With PET-OMat-S (machine-learned potential), we obtain for Co₂ZrTi₂Ge₄ (C2/m) a shear modulus (Hill average) of 60.45 GPa, a Young's modulus (Hill average) of 158.1 GPa, a highest zone-centre vibration of the computed cell of 316.0 cm⁻¹, an energy of mixing from Co2Ti3Ge4 and Co2Zr3Ge4 in the C2/m structure of -20.51 meV/atom, a Poisson's ratio (Hill average) of 0.308 and a longitudinal speed of sound in a polycrystal of 5.516 km/s.
Calculations on lead on the bismuth site in a sheet of SiBiTe₃ (sublattice concentration 1/6) with PET-OMat-S+D3(BJ) (machine-learned potential) yield a substitution energy of -0.04 eV.
With r²SCAN, we obtain for the CuPS (010) surface (Pnma) (8.8 Å thick) a density of states within about 0.2 eV of the Fermi level of 0.349 states/eV per atom.
With r²SCAN, we obtain for the LaIrRhAs₂ (100) surface (P4/nmm) (4.3 Å thick) a work function of 3.72 eV.